{"formula": "Ir(111), with a quarter layer of O in fcc hollows (2×2)", "case": "Mo atom (bonded to 2 O and 2 Cl, and to O of the surface) of intact adsorbed MoO2Cl2, coverage 0.98 per nm²", "xc": "r2SCAN on r2SCAN+rVV10 geometries", "remark": "a bond of the surface opens", "Bader charge of Mo (ground state) [e]": 2.48, "Bader charge of Mo (with the core hole, counting its charge) [e]": 2.06, "adsorbate's gain of Bader electrons with the core hole (which overstates the charge transfer)": 1.09}
{"formula": "molybdenum", "sg": "Im-3m, cubic", "case": "Ru impurity on the (110) surface, unreconstructed, with the step along [1-11], on the vicinal (5 4 -1) surface with terraces 11.5 Å wide, one Ru per 8.1 Å of step, with Ru in place of a top-layer Mo atom in the terrace's middle", "xc": "RPBE on rescaled PBEsol geometries", "magnetic moment of Ru [μB]": 0.0}
{"formula": "α-quartz silica", "sg": "P3221, trigonal", "case": "complex of Ge at the Si position and a F interstitial defect, charge 0, spin 1/2, about C1 symmetry, nucleus: Ge with 4 O at 1.72 to 1.97 Å and 1 F at 1.82 Å, part of the defect, 1.97 Å from the atom with the most spin", "xc": "DD-PBE0 on HSE06 geometries", "remark": "HSE06, which gave the structure, may spread the hole too far; the isotropic part lacks core polarization", "isotropic ⁷³Ge hyperfine coupling a [MHz]": 12.7, "axial ⁷³Ge hyperfine coupling b (A∥ = a + 2b) [MHz]": 0.63}
{"formula": "reaction Rh(MeCp)* + O* → Rh(cyclo[C(CH2)CHCHCHCH])* + OH* on Rh(211)", "xc": "RPBE//rev-vdW-DF2", "remark": "this method puts whole depositions too far uphill", "reaction energy (each species adsorbed separately) [eV]": -0.25}
{"formula": "reaction CH2CCH2* + O* → CH2CCH* + OH* on the Ru(0001) surface", "xc": "optB88-vdW//rev-vdW-DF2", "remark": "the same calculation in rev-vdW-DF2 missed its lab check", "activation barrier from the separately adsorbed reactants [eV]": 1.49}
{"formula": "2H-WS2", "sg": "P63/mmc", "case": "Cl on S's site", "xc": "r2SCAN+rVV10", "unpaired electrons (charge +1)": 0.0, "unpaired electrons (charge 0)": 1, "unpaired electrons (charge -1)": 0.0, "local moment on the Cl atom (charge 0, in its PAW sphere) [μB]": 0.07}
{"formula": "Al3Sc", "sg": "Pm-3m", "case": "dissolved Cu, rich limits set by the pure elements or spontaneous vacancies, ignoring other compounds", "xc": "PBEsol on r2SCAN geometries", "remark": "the same calculation in r2SCAN missed its lab check", "equilibrium activation energy of diffusion by Al vacancies, from its most stable site (Al-rich) [eV]": 2.76, "equilibrium activation energy of diffusion by Al vacancies, from its most stable site (Sc-rich) [eV]": 2.13}
{"formula": "amorphous multicomponent oxide with In, Ga and Zn cations in a mole ratio of 5:1:3", "case": "O atom (bonded to 4 In; 3.53 Å from the defect) at an O vacancy (charge 0; the missing O was bonded to 2 In and 2 Zn; nearest metals Zn at 1.7 Å, Zn at 1.8 Å, In at 2.4 Å, In at 2.7 Å and Zn at 2.7 Å)", "xc": "HSE06 on r2SCAN geometries", "remark": "such values missed their lab check; a learned potential made the glass", "quadrupole coupling C_Q of ¹⁷O [MHz]": -1.30}
{"formula": "the gas-phase dissociative ionization e⁻ + As(iPr)Cl2 → As(iPr)Cl + Cl⁺ + 2 e⁻", "xc": "ωB97M-V//ωB97X-D3(BJ)", "remark": "not checked against measurements", "thermochemical threshold energy at 0 K [eV]": 16.32}
{"formula": "a-InZnO (In:Zn = 2:1)", "case": "O atom (bonded to 3 Zn; to 1 In and 3 Zn without the defect; 1.92 Å from the defect) at interstitial H (charge -1; as a hydroxyl; nearest metals Zn at 2.2 Å, In at 2.6 Å, Zn at 2.9 Å, In at 3.1 Å and In at 3.1 Å)", "xc": "LAK on r2SCAN geometries", "remark": "such values missed their lab check; a learned potential made the glass; the structure isn't a minimum in HSE06; it may ionize in a larger cell; metals trap two of the electrons, and in HSE06 such forms are almost never as stable as charge +1; includes a lasting rearrangement of the glass", "quadrupole coupling C_Q of ¹⁷O [MHz]": 3.09}
{"formula": "a-InGaZnO4 model prepared by cooling at 3 K/ps", "case": "In atom (with a share of the trapped electrons; neighbours O at 2.06, 2.21, 2.41 and 2.42 Å; nearest metal In at 2.85 Å; 2.13 Å from the defect) at an O vacancy holding one H (charge -1; as H on metal; the missing O was bonded to 2 In, 1 Ga and 1 Zn; nearest metals In at 1.3 Å, In at 2.1 Å, Ga at 2.3 Å, Zn at 2.7 Å and Ga at 3.4 Å)", "xc": "r2SCAN meta-GGA", "remark": "not checked against measurements; a learned potential made the glass; metals trap two of the electrons, and in HSE06 such forms are almost never as stable as charge +1; without the cell's charged background, about 0.2 eV higher per unit of positive charge; with the core hole its sign may differ", "initial-state In 1s binding-energy shift (relative to its element's mean in the defect-free film) [eV]": 0.31, "initial-state In 1s binding-energy shift (relative to the same atom without the defect) [eV]": 0.36}
{"formula": "4H-silicon carbide", "case": "O at the C position, on the quasi-cubic site of C, net spin 1 μB at charge +1 and 0 μB at charge 0, in a metastable form at charge +1", "xc": "HISS", "remark": "such values missed their lab check", "relaxation energy (charge +1, from the geometry of charge 0) [eV]": 1.66, "Huang Rhys factor (charge +1, from the geometry of charge 0)": 42, "effective phonon energy (charge +1, along the +1/0 configuration coordinate) [meV]": 39, "relaxation energy (charge 0, from the geometry of charge +1) [eV]": 0.60, "Huang Rhys factor (charge 0, from the geometry of charge +1)": 15, "effective phonon energy (charge 0, along the +1/0 configuration coordinate) [meV]": 36}
{"formula": "bond cleavage in Ta(NH2)Cl4* yielding Ta(NH)Cl4* + H* on ε-TaN(10-11) terminated by N atoms", "xc": "RPBE//rev-vdW-DF2", "remark": "this method puts whole depositions too far uphill; a bond is so stretched that an adsorbate may be little more than its pieces", "reaction energy (each species adsorbed separately) [eV]": -1.15}
{"formula": "sapphire (aluminum oxide)", "case": "Cd at the Al position, net spin 2 μB at charge +1 and 1 μB at charge 0", "xc": "HISS", "remark": "such values missed their lab check", "vertical emission energy if radiative (electron capture at charge +1) [eV]": 7.25, "vertical photoionization energy (electron release from charge 0) [eV]": 9.21, "vertical emission energy if radiative (hole capture at charge 0) [eV]": 0.23, "vertical photoionization energy (hole release from charge +1) [eV]": 2.20}
{"formula": "Si–N scission of a water-solvated silicon nitride cluster (Si(NH2)3-NHSi(OH)3) by HF in combination with the H3O⁺ cation", "case": "3 further explicit waters, etchant at 1 mol/L, its parts already together, associative path", "xc": "ωB97M-V/SMD//B3LYP-D4", "remark": "this method missed its lab check", "electronic energy of the reactant complex relative to the separated reactants [kJ/mol]": -112.9, "electronic energy of the first transition state relative to the separated reactants (Si-F forms) [kJ/mol]": -100.4, "electronic energy of the first intermediate relative to the separated reactants (adduct) [kJ/mol]": -213.3, "electronic energy of the second transition state relative to the separated reactants (Si-O forms) [kJ/mol]": -159.6, "electronic energy of the second intermediate relative to the separated reactants (adduct) [kJ/mol]": -177.1, "electronic energy of the third transition state relative to the separated reactants (H transfer) [kJ/mol]": -172.4}
{"formula": "gas-phase ion-pair formation e⁻ + InMeI → InI⁺ + CH3⁻ + e⁻", "xc": "B2GP-PLYP-D3(BJ)//ωB97X-D3(BJ)", "remark": "not checked against measurements", "thermochemical threshold energy at 0 K [eV]": 9.35}
{"formula": "otherwise H-covered Si(001)-2×1", "case": "reaction SiHCl(g) → SiHCl* (addition to dangling bonds; the Si atom bridges the two sites) at the two atoms of one dimer (bare Si and bare Si), 2.36 nm² cell", "xc": "r2SCAN+rVV10", "remark": "not checked against measurements; one of the step's bonds has already formed", "adsorption energy before reaction (negative if bound) [eV]": -2.17}
{"formula": "amorphous HfO2 with 6.7×10¹⁴ OH/cm²", "case": "(cyclopentadienyl)tris(dimethylamido)hafnium adsorbed on a full inhibitor layer of trimethoxy(propyl)silane (bound by Si(nPr)(OMe)3 + H* → SiC5H13O2* + CH4O; 2.5 per nm²), 1.19 nm² cell", "xc": "ωB97M-V//r2SCAN+rVV10", "remark": "not checked against measurements; one patch of a glass that a learned potential made", "molecular adsorption energy (negative if bound) [eV]": -0.82}
{"formula": "Al0.25Ga0.75N(0001) with an overlayer of Al2O3", "case": "N atom (bonded to 1 H at 1.02 Å and 3 Ga at 1.96 to 1.98 Å; 1.0 Å into the Al0.25Ga0.75N from the interface at the N face (000-1) of Al0.25Ga0.75N) in a stack", "xc": "HSE06 ΔSCF", "remark": "atoms' shifts narrowly missed their lab check; one small model of the interface; the glass has partly ordered", "core-level N 1s binding-energy shift (relative to the mean line inside the Al0.25Ga0.75N) [eV]": 1.02}
{"formula": "SiO2 on Si0.75Ge0.25(110) coherently strained to Si", "case": "Si dangling bond (backed by three Si, a centre of the Pb family) near the interface, 1.0 Å into the Si0.75Ge0.25 from interface 1", "xc": "r2SCAN meta-GGA", "remark": "one site in one model; one charge is only metastable; the same calculation in HSE06 failed its lab check on Si and SiC", "transition level above valence band of Si0.75Ge0.25 (+1/0) [eV]": -0.32}
{"formula": "Al3Lu", "sg": "Pm-3m, cubic", "case": "random distribution of Al on the Lu sublattice, 5.8 per 100 lattice sites, or 23% of the Lu sites", "xc": "DFT (PBEsol)", "shortest distance from Lu to the nearest Lu [Å]": 4.04, "shortest distance from Lu to the nearest Al [Å]": 2.88, "shortest distance from Al to the nearest Al [Å]": 2.80}
{"formula": "gaseous FeCp(SiH3)(CO)", "case": "name: carbonyl(cyclopentadienyl)(silyl)iron", "xc": "PBE0-D3(BJ)//ωB97X-D3(BJ)", "remark": "not checked against measurements; a ground state's spin is unsure", "adiabatic ionization energy (the cation is rearranged) [eV]": 6.92}
{"formula": "reaction MoH2Cp2* → MoHCp2* + H* on Si-terminated tetragonal MoSi2(112) precovered with 15.7 Si per nm²", "case": "1.65 nm² cell", "xc": "r2SCAN+rVV10//rev-vdW-DF2", "remark": "the same calculation in rev-vdW-DF2 missed its lab check on clean surfaces' barriers; the barrier may be far too high, as the path may not begin at the reactant's lowest pose; the search may have missed a lower arrangement of the layer; the layer is metastable", "energy of the transition state relative to the gas-phase reactant [eV]": -0.78}
{"formula": "ruthenium monosilicide", "sg": "Pm-3m, cubic", "case": "isolated [110] nanowire with a diameter of 0.48 nm, made, 6 atoms per repeat, as Ru3Si3", "xc": "r2SCAN meta-GGA", "share of the bulk's bonds lost in the ideal cut (bonds of up to 3.03 Å) [%]": 57, "share of undercoordinated atoms in the ideal cut [%]": 100}